Simulation summary

r²SCAN gives SrMg5Cu2 (Immm, no. 71) a partial DOS of Sr 4d states at E_F per eV and Sr atom of 1.04 and a partial DOS of Cu 3d states at E_F per eV and Cu atom of 0.057.
r²SCAN predicts that LaSc3Al8 (R3m, no. 160) has a partial DOS of La 5d states at E_F per eV and La atom of 0.90, a partial DOS of La 4f states at E_F per eV and La atom of 0.073, a partial DOS of Sc 3d states at E_F per eV and Sc atom of 1.03 and a partial DOS of Al 3p states at E_F per eV and Al atom of 0.27.
r²SCAN predicts that Sr5Ca2Zn (Pbam) has a partial DOS of Sr 4d states at E_F per eV and Sr atom of 0.75, a partial DOS of Ca 3d states at E_F per eV and Ca atom of 0.56 and a partial DOS of Zn 3d states at E_F per eV and Zn atom of 0.006.
r²SCAN gives Y2Ru2In3 (C2/m, no. 12) a partial DOS of Y 4d states at E_F per eV and Y atom of 0.46, a partial DOS of Ru 4d states at E_F per eV and Ru atom of 0.69, a partial DOS of In 5s states at E_F per eV and In atom of 0.061 and a partial DOS of In 5p states at E_F per eV and In atom of 0.35.
r²SCAN gives Au4InBi (Cmcm) a partial DOS of Au 5d states at E_F per eV and Au atom of 0.075, a partial DOS of In 5s states at E_F per eV and In atom of 0.14, a partial DOS of In 5p states at E_F per eV and In atom of 0.31, a partial DOS of Bi 6s states at E_F per eV and Bi atom of 0.020 and a partial DOS of Bi 6p states at E_F per eV and Bi atom of 0.50.
r²SCAN predicts that CaAg8Zn2 (C2/m, no. 12) has a partial DOS of Ca 3d states at E_F per eV and Ca atom of 0.37, a partial DOS of Ag 4d states at E_F per eV and Ag atom of 0.030 and a partial DOS of Zn 3d states at E_F per eV and Zn atom of 0.004.
r²SCAN gives LaPtGeO (P4/nmm, no. 129) a partial DOS of La 5d states at E_F per eV and La atom of 0.14, a partial DOS of La 4f states at E_F per eV and La atom of 0.040, a partial DOS of Pt 5d states at E_F per eV and Pt atom of 0.41, a partial DOS of Ge 4s states at E_F per eV and Ge atom of 0.009, a partial DOS of Ge 4p states at E_F per eV and Ge atom of 0.42 and a partial DOS of O 2p states at E_F per eV and O atom of 0.031.
r²SCAN gives LaRu2GeAs (I4mm) a partial DOS of As 4p states at E_F per eV and As atom of 0.17.
r²SCAN predicts that ordered CaRhAs0.5P0.5 (Pmc21, no. 26) has a partial DOS of Ca 3d states at E_F per eV and Ca atom of 0.28, a partial DOS of Rh 4d states at E_F per eV and Rh atom of 0.81, a partial DOS of As 4s states at E_F per eV and As atom of 0.036, a partial DOS of As 4p states at E_F per eV and As atom of 0.68 and a partial DOS of P 3p states at E_F per eV and P atom of 0.67.
r²SCAN gives Sc6Cu16Al7 (Fm-3m, no. 225) a partial DOS of Sc 3d states at E_F per eV and Sc atom of 0.78, a partial DOS of Cu 3d states at E_F per eV and Cu atom of 0.10 and a partial DOS of Al 3p states at E_F per eV and Al atom of 0.45.
r²SCAN predicts that Pd2PtBi4 (R-3m) has a partial DOS of Pd 4d states at E_F per eV and Pd atom of 0.29, a partial DOS of Pt 5d states at E_F per eV and Pt atom of 0.42, a partial DOS of Bi 6s states at E_F per eV and Bi atom of 0.055 and a partial DOS of Bi 6p states at E_F per eV and Bi atom of 0.53.
r²SCAN gives HfZrBi (Pnma, no. 62) a partial DOS of Hf 5d states at E_F per eV and Hf atom of 0.76, a partial DOS of Zr 4d states at E_F per eV and Zr atom of 0.74, a partial DOS of Bi 6s states at E_F per eV and Bi atom of 0.010 and a partial DOS of Bi 6p states at E_F per eV and Bi atom of 0.085.
r²SCAN gives Ag2Au3Zn7 (P2/m) a partial DOS of Ag 4d states at E_F per eV and Ag atom of 0.027, a partial DOS of Au 5d states at E_F per eV and Au atom of 0.055 and a partial DOS of Zn 3d states at E_F per eV and Zn atom of 0.004.
r²SCAN gives RhGaGe (Ima2, no. 46) a partial DOS of Rh 4d states at E_F per eV and Rh atom of 0.40, a partial DOS of Ga 4s states at E_F per eV and Ga atom of 0.073, a partial DOS of Ga 4p states at E_F per eV and Ga atom of 0.26, a partial DOS of Ge 4s states at E_F per eV and Ge atom of 0.060 and a partial DOS of Ge 4p states at E_F per eV and Ge atom of 0.38.
r²SCAN gives CaCu2Zn5 (Immm) a partial DOS of Ca 3d states at E_F per eV and Ca atom of 0.62, a partial DOS of Cu 3d states at E_F per eV and Cu atom of 0.071 and a partial DOS of Zn 3d states at E_F per eV and Zn atom of 0.007.
r²SCAN predicts that Ti4SnSb2 (I-42d) has a partial DOS of Ti 3d states at E_F per eV and Ti atom of 0.70, a partial DOS of Sn 5s states at E_F per eV and Sn atom of 0.006, a partial DOS of Sn 5p states at E_F per eV and Sn atom of 0.088, a partial DOS of Sb 5s states at E_F per eV and Sb atom of 0.006 and a partial DOS of Sb 5p states at E_F per eV and Sb atom of 0.065.
r²SCAN gives Nb2MnNi9 (P4/mmm, no. 123) a partial DOS of Nb 4d states at E_F per eV and Nb atom of 0.58, a partial DOS of Mn 3d states at E_F per eV and Mn atom of 0.031 and a partial DOS of Ni 3d states at E_F per eV and Ni atom of 0.15.
r²SCAN predicts that Hf2Nb3P2 (C2/m, no. 12) has a partial DOS of Hf 5d states at E_F per eV and Hf atom of 0.35, a partial DOS of Nb 4d states at E_F per eV and Nb atom of 0.68 and a partial DOS of P 3p states at E_F per eV and P atom of 0.068.
r²SCAN+rVV10 predicts that Sr2Pt3AgBi4 (P-4m2, no. 115) has a partial DOS of Sr 4d states at E_F per eV and Sr atom of 0.23, a partial DOS of Pt 5d states at E_F per eV and Pt atom of 0.25, a partial DOS of Ag 4d states at E_F per eV and Ag atom of 0.052, a partial DOS of Bi 6s states at E_F per eV and Bi atom of 0.045 and a partial DOS of Bi 6p states at E_F per eV and Bi atom of 0.37.
r²SCAN gives Sc8RuBi2 (Immm, no. 71) a partial DOS of Sc 3d states at E_F per eV and Sc atom of 0.81, a partial DOS of Ru 4d states at E_F per eV and Ru atom of 0.17, a partial DOS of Bi 6s states at E_F per eV and Bi atom of 0.009 and a partial DOS of Bi 6p states at E_F per eV and Bi atom of 0.098.
r²SCAN gives Sc5PtGa4 (P4/mmm, no. 123) a partial DOS of Sc 3d states at E_F per eV and Sc atom of 0.47, a partial DOS of Pt 5d states at E_F per eV and Pt atom of 0.18, a partial DOS of Ga 4s states at E_F per eV and Ga atom of 0.034 and a partial DOS of Ga 4p states at E_F per eV and Ga atom of 0.14.
r²SCAN predicts that Zr3GaAl3 (C2/m, no. 12) has a partial DOS of Zr 4d states at E_F per eV and Zr atom of 0.81, a partial DOS of Ga 4s states at E_F per eV and Ga atom of 0.010, a partial DOS of Ga 4p states at E_F per eV and Ga atom of 0.11 and a partial DOS of Al 3p states at E_F per eV and Al atom of 0.14.
r²SCAN gives CaAuZnGe2 (I-4m2) a partial DOS of Ca 3d states at E_F per eV and Ca atom of 0.18, a partial DOS of Au 5d states at E_F per eV and Au atom of 0.085, a partial DOS of Zn 3d states at E_F per eV and Zn atom of 0.009, a partial DOS of Ge 4s states at E_F per eV and Ge atom of 0.031 and a partial DOS of Ge 4p states at E_F per eV and Ge atom of 0.26.
r²SCAN predicts that CaPtGe (Imm2) has a partial DOS of Ca 3d states at E_F per eV and Ca atom of 0.20, a partial DOS of Pt 5d states at E_F per eV and Pt atom of 0.23, a partial DOS of Ge 4s states at E_F per eV and Ge atom of 0.040 and a partial DOS of Ge 4p states at E_F per eV and Ge atom of 0.41.
r²SCAN gives LaScSn6 (P4/mmm, no. 123) a partial DOS of La 5d states at E_F per eV and La atom of 0.50, a partial DOS of La 4f states at E_F per eV and La atom of 0.21, a partial DOS of Sc 3d states at E_F per eV and Sc atom of 0.76, a partial DOS of Sn 5s states at E_F per eV and Sn atom of 0.096 and a partial DOS of Sn 5p states at E_F per eV and Sn atom of 0.40.
r²SCAN predicts that Ba2CuGe2Si (Fmmm) has a partial DOS of Ba 5d states at E_F per eV and Ba atom of 0.18, a partial DOS of Cu 3d states at E_F per eV and Cu atom of 0.029, a partial DOS of Ge 4s states at E_F per eV and Ge atom of 0.003, a partial DOS of Ge 4p states at E_F per eV and Ge atom of 0.18 and a partial DOS of Si 3p states at E_F per eV and Si atom of 0.085.
r²SCAN predicts that BiMo2S2 (P21/m) has a partial DOS of Bi 6s states at E_F per eV and Bi atom of 0.015, a partial DOS of Bi 6p states at E_F per eV and Bi atom of 0.15, a partial DOS of Mo 4d states at E_F per eV and Mo atom of 0.78 and a partial DOS of S 3p states at E_F per eV and S atom of 0.076.
r²SCAN predicts that full-Heusler Co2MnSn has a partial DOS of Co 3d states at E_F per eV and Co atom of 0.43, a partial DOS of Mn 3d states at E_F per eV and Mn atom of 0.32, a partial DOS of Sn 5s states at E_F per eV and Sn atom of 0.025 and a partial DOS of Sn 5p states at E_F per eV and Sn atom of 0.18.
r²SCAN+rVV10 predicts that Y6RhTe2 (Pnma, no. 62) has a partial DOS of Y 4d states at E_F per eV and Y atom of 0.65, a partial DOS of Rh 4d states at E_F per eV and Rh atom of 0.17, a partial DOS of Te 5s states at E_F per eV and Te atom of 0.008 and a partial DOS of Te 5p states at E_F per eV and Te atom of 0.044.
r²SCAN predicts that LaNi3Zn9 (C2/m) has a partial DOS of La 5d states at E_F per eV and La atom of 1.45, a partial DOS of La 4f states at E_F per eV and La atom of 0.072, a partial DOS of Ni 3d states at E_F per eV and Ni atom of 0.57 and a partial DOS of Zn 3d states at E_F per eV and Zn atom of 0.011.
r²SCAN gives AgAu3Zn2 (Cmmm) a partial DOS of Ag 4d states at E_F per eV and Ag atom of 0.045, a partial DOS of Au 5d states at E_F per eV and Au atom of 0.057 and a partial DOS of Zn 3d states at E_F per eV and Zn atom of 0.005.
r²SCAN gives Sc2CuAl3 (Pmm2, no. 25) a partial DOS of Sc 3d states at E_F per eV and Sc atom of 1.08, a partial DOS of Cu 3d states at E_F per eV and Cu atom of 0.14 and a partial DOS of Al 3p states at E_F per eV and Al atom of 0.28.